- dissociation of adsorbed CH3CH2CHC into adsorbed CH3CHCHC and H on Si/Ti-terminated C54 TiSi2(131) (a < b < c setting): harmonic transition-state theory on RPBE//rev-vdW-DF2 log10(k1/s⁻¹), forward step, T = 200 °C 10.5, log10(k1/s⁻¹), forward step, T = 300 °C 11.0, log10(k1/s⁻¹), forward step, T = 400 °C 11.4, log10 kb (s⁻¹ per site, unit coverages) at 300 °C 12.3
- H abstraction from adsorbed BH2OC(CF3)(CHC(CF3)(O)), giving BHOC(CF3)(CHC(CF3)(O))* + H*, on Ir(211): harmonic transition-state theory on optB88-vdW//rev-vdW-DF2 (remark: the same calculation in rev-vdW-DF2 missed its lab check on barriers; a bond is so stretched that an adsorbate may be little more than its pieces; a lower, chelated state may have been missed; the barrier may be far too high, as the path may not begin at the reactant's lowest pose) log10(k1/s⁻¹), forward step, T = 200 °C 9.6, log10(k1/s⁻¹), forward step, T = 300 °C 10.1, log10(k1/s⁻¹), forward step, T = 400 °C 10.4
- AlCl4* dissociation to AlCl3* + Cl* on the (110) face of Al-terminated D0₂₃ (ZrAl3-type) ZrAl3: harmonic transition-state theory on r²SCAN+rVV10//rev-vdW-DF2 (remark: the same calculation in rev-vdW-DF2 missed its lab check on barriers; no saddle was found on the path) log10(k1/s⁻¹), forward step, T = 200 °C 13.0, log10(k1/s⁻¹), forward step, T = 300 °C 13.1, log10(k1/s⁻¹), forward step, T = 400 °C 13.1, log10 kb (s⁻¹ per site, unit coverages) at 300 °C 8.7
- Hf(NH2)I* → Hf(NH2)* + I* on Hf/N-terminated HfN(100): harmonic transition-state theory on RPBE//rev-vdW-DF2 (remark: close to its periodic image, so may depend on the cell's size; no saddle was found on the path) log10(k1/s⁻¹), forward step, T = 200 °C 5.2, log10(k1/s⁻¹), forward step, T = 300 °C 6.6, log10(k1/s⁻¹), forward step, T = 400 °C 7.7, log10 kb (s⁻¹ per site, unit coverages) at 300 °C 12.9
- the reaction RhH(CO)4* → Rh(CO)4* + H* on Rh(111) precovered with 9.9 H per nm², 1.01 nm² cell: harmonic transition-state theory on rev-vdW-DF2 (remark: this method missed its lab check on clean surfaces' barriers; an adsorbed state may be short-lived; it may split as it lands; may be too fast, as any rise to the separated fragments isn't counted) log10(k1/s⁻¹), forward step, T = 200 °C 13.0, log10(k1/s⁻¹), forward step, T = 300 °C 13.1, log10(k1/s⁻¹), forward step, T = 400 °C 13.1
- the reaction Ru(cod)(CO)3* → Ru(CO)3* + cod* on Ru(0001) precovered with 7.5 NH per nm², 1.59 nm² cell, cod: 1,5-cyclooctadiene: harmonic transition-state theory on rev-vdW-DF2 (remark: this method missed its lab check on clean surfaces' barriers; it may split as it lands; the layer has a lower arrangement that the search missed; only an estimate, as no saddle converged; may be too fast, as any rise to the separated fragments isn't counted) log10(k1/s⁻¹), forward step, T = 200 °C -7.9, log10(k1/s⁻¹), forward step, T = 300 °C -3.7, log10(k1/s⁻¹), forward step, T = 400 °C -0.8
- reaction SiH3N(CH3)2* → N(CH3)2* + SiH3* on Si-terminated CoSi2(111) precovered with 3.6 N(CH3)2 per nm², 1.12 nm² cell: harmonic transition-state theory on RPBE//rev-vdW-DF2 (remark: the barrier may be too high, as the path starts above the reactants' lowest state; the layer rearranges into a higher form than its reference, and a lower one may exist; the path may rise further; a lower path may have been missed; only an estimate, as no saddle converged; may be too fast, as any rise to the separated fragments isn't counted; the reactant is unbound in this method, so this means little) log10(k1/s⁻¹), forward step, T = 200 °C -15.5, log10(k1/s⁻¹), forward step, T = 300 °C -10.8, log10(k1/s⁻¹), forward step, T = 400 °C -7.6
- reaction MoCp(CO)2(NO)* → MoCp(CO)2* + NO* on Mo(321) precovered with 6.6 CO per nm², 1.67 nm² cell: harmonic transition-state theory on optB88-vdW//rev-vdW-DF2 (remark: the same calculation in rev-vdW-DF2 missed its lab check on clean surfaces' barriers; the saddle has no imaginary mode on a rigid slab; the layer rearranges into a higher form than its reference, and a lower one may exist; may be too fast, as any rise to the separated fragments isn't counted) log10(k1/s⁻¹), forward step, T = 200 °C 5.7, log10(k1/s⁻¹), forward step, T = 300 °C 6.9, log10(k1/s⁻¹), forward step, T = 400 °C 7.8, log10 of the probability of reaction per impinging gas molecule at 300 °C, provided the layer does not block it 0.0
- reaction SiClN(C(CH3)(NCH3))(CH3)* → SiN(C(CH3)(NCH3))(CH3)* + Cl* on Sc/Si-terminated ScSi(010) (axes c < a < b): harmonic transition-state theory on optB88-vdW//rev-vdW-DF2 (remark: the same calculation in rev-vdW-DF2 missed its lab check on barriers; no saddle was found on the path) log10(k1/s⁻¹), forward step, T = 200 °C 12.9, log10(k1/s⁻¹), forward step, T = 300 °C 13.0, log10(k1/s⁻¹), forward step, T = 400 °C 13.1, log10 kb (s⁻¹ per site, unit coverages) at 300 °C 3.0
- the reaction Ti(N(CH3)2)3(Cp)* + H* → Ti(N(CH3)2)2(Cp)* + HN(CH3)2* on N/Ti-terminated TiN(100): harmonic transition-state theory on RPBE//rev-vdW-DF2 log10 of the site-normalized forward rate constant in s⁻¹ at unit coverages, 200 °C 2.3, log10 of the site-normalized forward rate constant in s⁻¹ at unit coverages, 300 °C 4.2, log10 of the site-normalized forward rate constant in s⁻¹ at unit coverages, 400 °C 5.6, log10 kb (s⁻¹ per site, unit coverages) at 300 °C -12.1
- reaction AlCpCl* → AlCl* + (Cp)* on Al/Ir-terminated IrAl(110): harmonic transition-state theory on rev-vdW-DF2 (remark: this method missed its lab check on barriers; an adsorbate's ring lies on the surface, and has nearly left its metal) log10(k1/s⁻¹), forward step, T = 200 °C 8.7, log10(k1/s⁻¹), forward step, T = 300 °C 9.6, log10(k1/s⁻¹), forward step, T = 400 °C 10.2
- elementary step cyclo[CCHCHCHCH]* → cyclo[CCCHCHCH]* + H* on the Al/Cu-terminated θ-CuAl2(101) surface: harmonic transition-state theory on rev-vdW-DF2 (remark: this method missed its lab check on barriers) log10(k1/s⁻¹), forward step, T = 200 °C 0.0, log10(k1/s⁻¹), forward step, T = 300 °C 2.3, log10(k1/s⁻¹), forward step, T = 400 °C 4.0, log10 kb (s⁻¹ per site, unit coverages) at 300 °C 3.8